Simulation summary

DFT (PBE) run on cubic strontium titanium trioxide, +2% biaxial strain parallel to (001) finished: calculated band gap = 1.8 eV; vs expt.: unstrained SrTiO3 (Pm-3m): band gap = 3.2 eV (298 K)
DFT (PBEsol) run on monoclinic Cu2NiSn in Pm, ε_[100] = +0.5%, uniaxial finished: calculated band gap = 0.0 eV